compound & system & functional & most positive spin population of an individual fluorine atom from Hirshfeld analysis & diisopropylamido-ligand Hirshfeld spin \\
\hline
gaseous MoF5(NiPr2)⁻ & doublet, anion of: (diisopropylamido)pentafluoromolybdenum & ωB97X-D3(BJ) & 0.05 & -0.02 \\